Simulation summary

compound; space group; case; theory; remark; result; expt.
Mo2N4TaW; C2, #5; neutral Mo monovacancy (VMo) (site 2 of 2), 24-atom cell, from the pure elements; DFT-PBEsol; -; formation energy -0.96 eV; -
Cl5CoLa4(100); C2/m, #12; 16.0 Å film; DFT (LDA); doubtful: it includes the strain energy of another functional's geometry; surface energy 0.16 J/m2; -
MgRu5Y6; Immm, #71; -; MACE-MPA-0 (machine-learned potential); -; volume 20.7 Å³/atom; -
AgCu4; P4/nmm, #129; -; DFT-r2SCAN; doubtful: it relaxed to a cell whose proportions differ from the given one's by over 8%; formation energy 0.05 eV/atom; -
AlLa3MnS7; P6_3, #173; Y substitutional on La (YLa), 1 in 6; DFT-HSE06; not the ground state; "calculated widest gap near the Fermi level 2.684 eV; calculated gap between filled and empty levels 2.684 eV; net spin moment of the cell 10 μB; largest spin moment on one atom 4.490 μB"; -
AgBaPdZn; R3m, #160; -; OFR2; -; "density of states within about 0.2 eV of the Fermi level 0.397 states/eV per atom; mean Fermi velocity 5.714 10⁵ m/s"; -
CePdSb2; P4/nmm, #129; neutral Pd monovacancy (VPd), 32-atom cell; SCAN; -; density of states within about 0.4 eV of the Fermi level 1.649 states/eV per atom; -
As3Ga2In4N3; P3m1, #156; Cd substitutional on In (CdIn) (site 4 of 4), 1 in 16; r2SCAN+D4; -; density of states within about 0.4 eV of the Fermi level 0.126 states/eV per atom; -
GaGeLaZn2; P4/nmm, #129; neutral Ge monovacancy (VGe), 40-atom cell; DFT-PBEsol; -; density of states within about 0.4 eV of the Fermi level 0.284 states/eV per atom; -
PtSrZn; -; (10-10)-oriented slab, about 12 Å thick (on the ordered crystal's own axes), with Ca for the outermost Sr; DFT-HSE06; -; calculated band gap 0.00 eV; -
In5Pt(100); P2_1/m, #11; 12.5 Å film; BEEF-vdW; -; work function 4.27 eV; -
HgSSe3Zn3(010); Cm, #8; 6.0 Å film; DFT (LDA); -; ionization potential 5.90 eV; -
fct CoPt; -; Au substitutional on Co (AuCo), 1 in 16; r2SCAN+rVV10; -; "net spin moment of the cell 37.19 μB; largest spin moment on one atom 2.216 μB"; -
ZnAs2 (zinc diarsenide); P2_1/c, #14; (001) face, 11.7 Å film; DFT-r2SCAN; -; calculated band gap 0.32 eV; bulk ZnAs2 (P21/c): band gap = 0.92 eV
CaGePd2Si(100); I4mm, #107; 4.2 Å film; PET-OMAD-S (machine-learned potential); -; surface energy 1.10 J/m2; -
CuAl2-type NiTa2; -; Ti substitutional on Ni (TiNi), 1 in 8; DFT-r2SCAN; -; "lattice constant a 6.232 Å; lattice constant c 4.871 Å; mean distance from the doped site to its 10 nearest neighbours 2.674 Å; change in volume per atom 2.019 %"; -
Cu2Sn; P4/nmm, #129; Cd substitutional on Sn (CdSn), 1 in 8; DFT-HSE06; doubtful; substitution energy 0.34 eV; -
Ga3Nb10Sn3; P1, #1; neutral Nb monovacancy (VNb) (next to 1 Ga, 2 Nb and 3 Sn), 32-atom cell, from the pure elements; BEEF-vdW; doubtful: it includes the strain energy of another functional's geometry; formation energy 1.69 eV; -
HfNbSeTe3; Pm, #6; neutral Nb monovacancy (VNb), 24-atom cell; vdW-DF-C09; -; density of states within about 0.4 eV of the Fermi level 0.500 states/eV per atom; -
CdGeN2; I-42d; -; DFT-PBEsol; -; volume 13.0 Å³/atom; -
P2SbSn4; R-3m, #166; -; SevenNet-0 (machine-learned potential); -; bulk modulus 38 GPa; -
EuCdSn; P63mc; -; LDA+U+SOC; -; magnetic moment 2.33 μB/atom; -
Ge2Mn2Pr; I4/mmm, #139; -; DFT-HSE06; -; calculated band gap 0.00 eV; -
Cd2GaLiS4; I-42m, #121; Bi substitutional on Cd (BiCd), 1 in 8; DFT-PBEsol; doubtful: the moment doesn't fit the electron count, so bands are partly filled on this k-mesh; "net spin moment of the cell 0.776 μB; largest spin moment on one atom 0.180 μB"; -